Computed values

## WV$_{2}$O$_{8}$ (space group P1, no. 1), P1 order with 75% unlike pairs
PBEsol+U results
remark: doubtful: it includes the strain energy of another functional's geometry
configurational energy relative to the ordered Cm structure containing 20% unlike pairs: 9.421 meV/atom